Calculated properties

With optB88-vdW//r2SCAN+rVV10, we obtain for the reaction O-H* + TiCl4 → O-TiCl3* + HCl at a full inhibitor layer of acetylacetone (enol) (bound by Hacac + OH* → C5H7O2* + H2O; 2.0 per nm²) on OH-terminated amorphous TiO2 (4.1 OH nm⁻²) (A = 1.46 nm² per cell) (remark: not checked against measurements; one patch of a glass that a learned potential made) an energy of the separated products relative to the separated reactants of -0.38 eV.
Calculations on the reaction O-H* + Hf(OiPr)4 → O-Hf(OiPr)3* + iPrOH (Hf(OiPr)4 = tetraisopropoxohafnium) on TiN(111) terminated by a full O overlayer where the next N plane would sit, with one H per three O (surface cell area 1.62 nm², p = 10 Pa) with transition-state theory on optB88-vdW//r2SCAN+rVV10 (remark: r2SCAN+rVV10 missed its lab check on sticking probabilities; a lower path may exist) yield a log10 of the site-normalized net reaction rate in s⁻¹ at 150 °C, with competing channels neglected of 1.9, a log10 of the site-normalized net reaction rate in s⁻¹ at 250 °C, with competing channels neglected of 4.0, a log10 of the site-normalized net reaction rate in s⁻¹ at 350 °C, with competing channels neglected of 4.0 and a log10 of the site-normalized net reaction rate in s⁻¹ at 450 °C, with competing channels neglected of 4.0.
Calculations on bis(cyclopentadienyl)ruthenium adsorbed on clean (0001) facet of Co (A = 0.84 nm² per cell) with r2SCAN+rVV10 (remark: crowded by its periodic images; the adsorbed molecule has a nearly broken bond) yield a d(Ru_ads–Co_surf), shortest of 2.44 angstrom, a d(C_ads–Co_surf), shortest of 2.06 angstrom, a max. Δd/d_0 of the molecule's Ru-C bonds on adsorption of 114 % and a net Bader charge on the adsorbed molecule of -0.72 e.
With rev-vdW-DF2//r2SCAN+rVV10, we obtain for HfCl4 adsorbed on a full inhibitor layer of p-toluidine (bound by toluidine → C7H8N* + ½ H2; 1.9 per nm²), less one molecule per cell, on clean (0001) facet of Ru (A = 1.57 nm² per cell) (remark: not checked against measurements) an adsorption energy for molecular (undissociated) adsorption, negative if favorable of -2.63 eV.
Calculations on the reaction Ru(tmm)(CO)3 → C7H5O3Ru* + H* (by C-H scission, and then H2O leaves to the gas; Ru(tmm)(CO)3 = tricarbonyl(trimethylenemethane)ruthenium) at a full inhibitor layer of butylphosphonic acid (bound by BuPO3H2 → PC4H10O3* + H*; 2.8 per nm²) on OH-terminated wz-CoO(0001), 5.7 bridge-bonded OH per nm², a model for cobalt's native oxide (surface cell area 1.40 nm², p = 10 Pa) with transition-state theory on r2SCAN+rVV10 (remark: not checked against measurements; from a constrained structure, not a true saddle; the highest top is that of the by-product's leaving; with estimated vibrations) yield a log10 of the forward prefactor in s⁻¹ at 250 °C, with the adsorbed state as the initial state of 12.9 and a base-10 logarithm of the unimolecular rate constant from the adsorbed state in s⁻¹ at 250 °C of -18.1.
Calculations on bis(acetylacetonato)dioxomolybdenum adsorbed on hydroxylated m-ZrO2(-111), bridging OH coverage 4.5 nm⁻² (A = 1.33 nm² per cell) with r2SCAN+rVV10 (remark: includes a rearrangement of the surface) yield a max. Δd/d_0 of the molecule's Mo-O bonds on adsorption of 10 %.
Calculations on the reaction O-H* + Ru(EtCp)2 → O-Ru(EtCp)* + EtCpH (Ru(EtCp)2 = bis(ethylcyclopentadienyl)ruthenium) at a full inhibitor layer of (tert-butyl)(dimethylamino)dimethylsilane (bound by SiMe2(tBu)(NMe2) + H* → SiC6H15* + C2H7N; 2.1 per nm²) on OH-terminated amorphous SiO2 (4.1 OH nm⁻²) (surface cell area 1.45 nm², p = 10 Pa) with transition-state theory on HSE06-D3(BJ)//r2SCAN+rVV10 (remark: not checked against measurements; an unconfirmed saddle; one patch of a glass that a learned potential made; the slab has a lower form; with estimated vibrations) yield an Arrhenius activation energy at 250 °C, relative to the adsorbed state of 2.73 eV, a base-10 logarithm of the unimolecular rate constant from the adsorbed state in s⁻¹ at 250 °C of -15.2, a log10(k_−1/s⁻¹) for the reverse step at 250 °C of 13.0 and a log10 of the fraction of impinging molecules that react at 250 °C of -26.0.
With r2SCAN+rVV10, we obtain for pentakis(dimethylamido)tantalum adsorbed on a full inhibitor layer of bis(dimethylamino)dimethylsilane (bound by SiMe2(NMe2)2 → SiC4H12N* + C2H6N*; 1.3 per nm²), less one molecule per cell, on clean c-TaN(100), distorted (A = 1.54 nm² per cell) (remark: the ideal slab's distortion is peculiar to this cell) a d(N_ads–Ta_surf), shortest of 2.23 angstrom, a d(Ta_ads–N_surf), shortest of 2.11 angstrom, a Ta height of the precursor above the pristine layer's top heavy atom of -0.6 angstrom and a net Bader charge on the adsorbed molecule of -0.32 e.
Calculations on the reaction O-[C5H13O2Si]* + HfCl4 → O-HfCl3* + [C5H13O2Si]Cl at a full inhibitor layer of trimethoxy(propyl)silane (bound by Si(nPr)(OMe)3 + H* → SiC5H13O2* + CH4O; 2.0 per nm²) on native oxide of tungsten, modeled as amorphous WO3 with 4.1 OH per nm² (surface cell area 1.46 nm², p = 10 Pa) with transition-state theory on optB88-vdW//r2SCAN+rVV10 (remark: not checked against measurements; from a constrained structure, not a true saddle; one patch of a glass that a learned potential made; the separated products may be too high; with estimated vibrations) yield a log10 of the site-normalized net reaction rate in s⁻¹ at 150 °C, with competing channels neglected of -20.1, a log10 of the site-normalized net reaction rate in s⁻¹ at 250 °C, with competing channels neglected of -16.4 and a log10 of the site-normalized net reaction rate in s⁻¹ at 350 °C, with competing channels neglected of -13.8.
Calculations on the reaction C4H9S* → C4H8 + S* + H* at a full inhibitor layer of butanethiol (bound by BuSH → C4H9S* + H*; 0.8 per nm²) on bare amorphous HfO2 (1.19 nm² cell) with transition-state theory on r2SCAN+rVV10 (remark: this method missed its lab check on layers' densities and losses; one patch of a glass that a learned potential made) yield an Arrhenius parameter E_a for the forward rate constant at 250 °C of 2.31 eV, a log10(A/s⁻¹) for the forward reaction at 250 °C of 13.4, a common logarithm of the forward-reaction rate coefficient in s⁻¹ at 250 °C of -8.8, a log10(k_−1/s⁻¹) for the reverse step at 250 °C of -3.4, an Arrhenius-form activation energy for release of the gaseous product from the surface at 250 °C of 0.48 eV and a log10 A (s⁻¹) for desorption of the gaseous product at 250 °C of 16.3.
Calculations on TiI4 adsorbed on bare Cu(111) (0.88 nm² cell, gas at 10 Pa) with transition-state theory on rev-vdW-DF2//r2SCAN+rVV10 (remark: this method missed its lab check on desorption) yield a base-10 logarithm of the equilibrium fractional coverage of the intact adsorbate at 250 °C, without reactions of 0.0.
Calculations on the reaction [C8H17S]* + Mo(CO)6 → [C8H17S]Mo(CO)5* + CO at a full inhibitor layer of 1-octanethiol (bound by OctSH → C8H17S* + ½ H2; 6.1 per nm²) on clean (110) facet of W (surface cell area 1.48 nm², p = 10 Pa) with transition-state theory on r2SCAN+rVV10 (remark: not checked against measurements; from a constrained structure, not a true saddle; with estimated vibrations) yield an Arrhenius activation energy at 250 °C, relative to the adsorbed state of 4.03 eV, a log10 of the forward prefactor in s⁻¹ at 250 °C, with the adsorbed state as the initial state of 10.0, a base-10 logarithm of the unimolecular rate constant from the adsorbed state in s⁻¹ at 250 °C of -28.8 and a log10 of the fraction of impinging molecules that react at 250 °C of -43.4.